Computed values

formula & system & theory & remark & isotropic ⁵¹V hyperfine coupling a [MHz] & axial ⁵¹V hyperfine coupling b (A∥ = a + 2b) [MHz] \\
\hline
zincite (ZnO) & vanadium substitutional on Zn, charge +1, spin 1, about C3v symmetry, nucleus: V with 4 O at 1.91 to 1.92 Å, part of the defect and with the most spin & HSE & transition-metal guests' couplings missed their lab check; the orbital term is left out, and may be large & -114 & 7.15 \\